* HfSi$_{2}$Ta (space group P2$_{1}$/m): DFT (r2SCAN) ΔH$_{f}$ -0.64 eV per atom
* Ge$_{13}$Nd$_{3}$Ru$_{4}$ (space group Pm-3n): DFT (r2SCAN) ΔH$_{f}$ -0.42 eV per atom
* As$_{8}$HfMg$_{2}$Sc$_{4}$Ta (space group Cmmm): DFT (r2SCAN) ΔH$_{f}$ -1.12 eV per atom
* AlMgPd (space group Pnma): DFT (r2SCAN) ΔH$_{f}$ -0.64 eV per atom
* Li6Bi8O22(O2) (space group P-1): r²SCAN+rVV10 ΔH$_{f}$ -1.16 eV per atom
* AlSc$_{3}$ (space group P4/mmm): DFT (r2SCAN) ΔH$_{f}$ -0.23 eV per atom
* KIr2ZnGe2 (space group P4/nmm): r²SCAN+rVV10 ΔH$_{f}$ -0.10 eV per atom
* LiN$_{5}$Sc$_{2}$Ti$_{2}$ (space group P4$_{1}$): DFT (r2SCAN) ΔH$_{f}$ -1.82 eV per atom
* BaCu$_{2}$SeTe (space group Pnma): HSE06+D3 ΔH$_{f}$ -1.06 eV per atom
* Zr2N (space group I41/amd): DFT (r2SCAN) ΔH$_{f}$ -1.38 eV per atom
* Au$_{3}$CaCuGaSi$_{3}$Y$_{3}$ (space group P6$_{3}$/mmc): DFT (r2SCAN) ΔH$_{f}$ -0.79 eV per atom
* Ca6Bi2S9 (space group C2/c): r²SCAN+rVV10 ΔH$_{f}$ -1.85 eV per atom